{"compound": "orthorhombic HfTe", "space_group": "Pnma", "method": "TPSS", "density of states within about 0.2 eV of the Fermi level [states/eV per atom]": 0.339}
{"compound": "Ca2Mg2Au4AlGa", "space_group": "C222", "method": "DFT-PBEsol", "remark": "doubtful", "density of states within about 0.2 eV of the Fermi level [states/eV per atom]": 0.426}
{"compound": "TiNb3Mo2C3", "space_group": "P3m1", "method": "DFT (r2SCAN)", "density of states within about 0.2 eV of the Fermi level [states/eV per atom]": 0.509}
{"compound": "monoclinic CdCuAg₄", "space_group": "C2/m", "method": "DFT-PBEsol", "density of states within about 0.2 eV of the Fermi level [states/eV per atom]": 0.270}
{"compound": "Ag2HgGeS2Te2", "space_group": "Fmm2", "method": "MS0", "density of states within about 0.2 eV of the Fermi level [states/eV per atom]": 0.063}
{"compound": "trigonal Fe₂CoIr₆", "space_group": "P-31m", "system": "(0001) biaxial strain, ε = +1.5%", "method": "DFT-PBEsol", "density of states within about 0.2 eV of the Fermi level [states/eV per atom]": 1.033, "spin polarisation near the Fermi level [%]": -10.66, "largest spin moment on one atom [μB]": 2.553, "energy relative to the unstrained cell [meV/atom]": 12.75, "mean in-plane stress, positive in tension [GPa]": 10.01}
{"compound": "monoclinic ordered WTiSi₁.₅Ge₀.₅", "space_group": "Pm", "method": "HISS", "density of states within about 0.2 eV of the Fermi level [states/eV per atom]": 0.391}
{"compound": "hexagonal RuZn₂Al₆", "space_group": "P-62m", "method": "rev-vdW-DF2", "density of states within about 0.2 eV of the Fermi level [states/eV per atom]": 0.367}
{"compound": "orthorhombic Ru₂NiAl₃", "space_group": "Cmmm", "method": "DFT (r2SCAN)", "density of states within about 0.2 eV of the Fermi level [states/eV per atom]": 0.236}
{"compound": "orthorhombic Ir₅Al₃", "space_group": "Cmmm", "system": "cell parameters taken from Pt₅Al₃", "method": "DFT (r2SCAN)", "density of states within about 0.2 eV of the Fermi level [states/eV per atom]": 0.775}
{"compound": "orthorhombic Sr₃In₄", "space_group": "Immm", "method": "r²SCAN+SOC", "density of states within about 0.2 eV of the Fermi level [states/eV per atom]": 0.464}
{"compound": "MgAg2PbSe4", "space_group": "I-42m", "method": "DFT (r2SCAN)", "density of states within about 0.2 eV of the Fermi level [states/eV per atom]": 0.108}